crystal, method, remark, "Eth (thermochemical, 0 K) [eV]"
the gas-phase ion-pair formation e⁻ + InCl2I → InClI⁺ + Cl⁻ + e⁻, CCSD(T)//ωB97X-D3(BJ), not checked against measurements, 7.83